DFT results

According to r²SCAN+U, CaCrO(AsO4) in C2/c has a largest atomic moment of 2.29 μB, a magnetisation of 0.00 T and a lead of parallel spins over the best other order of -30 meV per magnetic atom.
At the r²SCAN+U level, Ra2FeO3I in P4/nmm shows a largest atomic moment of 3.73 μB, a magnetisation of 0.00 T and a lead of parallel spins over the best other order of -125 meV per magnetic atom.
At the r²SCAN level, La2NiRuO6 in R-3, rhombohedral shows a largest atomic moment of 1.59 μB and a magnetisation of 0.00 T.
According to r²SCAN, ZrFeP in Pnma, orthorhombic has a largest atomic moment of 1.28 μB and a magnetisation of 0.28 T.
At the r²SCAN level, Mn2SeS in P-6m2, hexagonal shows a largest atomic moment of 4.27 μB, a magnetisation of 0.00 T and a lead of parallel spins over the best other order of -199 meV per magnetic atom.
At the r²SCAN level, Li4RhO4 in P42/mcm, tetragonal (remark: the magnetic order is undecided) shows a largest atomic moment of 1.42 μB, a magnetisation of 0.00 T and a lead of parallel spins over the best other order of 0.0 meV per magnetic atom.
At the r²SCAN+rVV10 level, Ba2CrCl6 in P-1, triclinic shows a largest atomic moment of 3.36 μB, a magnetisation of 0.00 T and a lead of parallel spins over the best other order of -3 meV per magnetic atom.
According to r²SCAN, PuMnH8 in P4/nnc, tetragonal has a largest atomic moment of 4.49 μB, a magnetisation of 0.00 T and a lead of parallel spins over the best other order of -4 meV per magnetic atom.
At the r²SCAN level, V4S3Cl2 in R3m, rhombohedral shows a largest atomic moment of 2.32 μB and a magnetisation of 0.00 T.
At the PBE level, PrCr2Si2C in P4/mmm (remark: 4f moments left out) shows a largest atomic moment of 0.73 μB, a magnetisation of 0.21 T, a size of the spin polarisation at Fermi level of 21 % and a lead of parallel spins over the best other order of 1.3 meV per magnetic atom.
At the r²SCAN+U level, Fe4SiO5(PO4)F in Pmn21, orthorhombic shows a largest atomic moment of 3.84 μB, a magnetisation of 0.00 T and a lead of parallel spins over the best other order of -53 meV per magnetic atom.
At the r²SCAN level, Hf6CoGa2 in P-62m, hexagonal shows a largest atomic moment of 0.08 μB, a magnetisation of 0.02 T, a size of the spin polarisation at Fermi level of 12 % and a lead of parallel spins over the best other order of 1 meV per magnetic atom.